Q: What does r²SCAN+D3(BJ) give for orthorhombic Ga5N3O3 (Pmm2)?
A: The heat of formation is -1.25 eV atom⁻¹.

Task: estimate the r2SCAN result for tetragonal Rh3Mg2In (P4/mmm).
Answer: heat of formation -0.53 eV atom⁻¹

Task: estimate the PET-OMAD-S (machine-learned potential) result for tetragonal PtRh3Cu2Al6 (I4mm).
Answer: heat of formation -0.78 eV atom⁻¹

Task: estimate the HSE06 result for MgNiP (P-6m2) (remark: doubtful: it includes the strain energy of another functional's geometry).
Answer: heat of formation -0.59 eV atom⁻¹